a Si dangling bond (backed by three Si) near the interface of SiO2 on Si0.75Ge0.25(001) strained to Si, 0.8 Å into the Si0.75Ge0.25 from interface 2, total charge 0, reaction: Si-F → bare Si + F in a nearby bond by RPBE + transition-state theory with a kT/h prefactor (remark: one path at one site in one model; the bonds that change differ from those named; not checked against measurements) → common logarithm of the forward rate per second at 125 °C -15.3, common logarithm of the forward rate per second at 400 °C -3.5